MoS8W3 [Imm2] | PBE+D3(BJ) | volume: 17 Å³ per atom